DFT results

compound  symmetry  system  method  wavenumber of the lowest-lying optical phonon at the Brillouin zone centre (negative if imaginary) [1/cm]
HgSe$_2$Te$_2$Zn$_3$  R3m, No. 160  +1% strain applied along the [1-100] axis  Stillinger-Weber (force field)  37.25
HfSe$_2$Te$_2$Ti  P3m1, No. 156  -  rVV10  22.85